Computed values

substrate-free ZrO$_{2}$ film 3 cation layers thick, cut parallel to the (100) plane of the antipolar Pbca crystal, pristine surface, indexed using lattice parameters 10.1, 5.3 and 5.1 Å
functional: r2SCAN+rVV10
remark: not checked against measurements; it may have no barrier to the lower form; only metastable
in-plane polar displacement of cations relative to anions at the film centre (magnitude): 0.118 angstrom
out-of-plane polar displacement of cations relative to anions at the film centre (magnitude): 0.022 angstrom